First-principles data

When a Cr-for-Mo substitution (site 2 of 3) in WMo3S2Se6 (#6) (1/6 substitution) is calculated with DFT-HSE06, the calculated largest energy gap near the Fermi level is 1.246 eV and the calculated electronic gap between occupied and empty levels is 1.246 eV.
We ran DFT-HSE06 on a neutral vacant Ti site (site 1 of 2) in ZrTi3O8 (#115) (supercell size: 48 atoms) (remark: doubtful) and found that its calculated largest energy gap near the Fermi level is 1.057 eV.
We ran DFT-PBEsol on a neutral N-on-C antisite in CoAg3C6N6 (P-31m) (32-atom cell) (remark: doubtful) and found that its calculated largest energy gap near the Fermi level is 1.107 eV.
We ran DFT-HSE06 on Mg3BN3 (#123) and found that its calculated largest energy gap near the Fermi level is 1.332 eV and its calculated electronic gap between occupied and empty levels is 1.332 eV.
We ran DFT-PBEsol on Cr substituting for Sn in rutile SnO2 (P42/mnm) (1 in 8) (remark: doubtful) and found that its calculated largest energy gap near the Fermi level is 0.409 eV. Experimentally, undoped SnO2 (rutile, P42/mnm) has a band gap of 3.5 eV.
When Te substituting for Se in CuSeO4 (C2/c) (1 in 6) is calculated with DFT-HSE06, the calculated largest energy gap near the Fermi level is 3.845 eV, the calculated electronic gap between occupied and empty levels is 3.845 eV, the total spin magnetic moment of the cell is 6 μB and the maximum atom-resolved spin moment is 0.771 μB.
When a Mn-for-Pb substitution in pyrite-type PbO2 (1/8 substitution) is calculated with DFT-HSE06, the calculated largest energy gap near the Fermi level is 0.510 eV, the calculated electronic gap between occupied and empty levels is 0.510 eV, the total spin magnetic moment of the cell is 3 μB and the maximum atom-resolved spin moment is 2.919 μB. As measured, undoped PbO2 (β, P42/mnm) has an optical gap of 1.7 eV.
When YAM (Y4Al2O9) is calculated with HSE06+SOC, the calculated largest energy gap near the Fermi level is 6.049 eV and the calculated electronic gap between occupied and empty levels is 6.049 eV.